Q: What does r2SCAN with hybrid band edges give for an InAlAs₂ channel with an a-HfO₂ dielectric (remark: a learned potential made the glass; this method failed its lab check)?
A: The electron barrier is 1.93 eV and the hole barrier is 2.941 eV.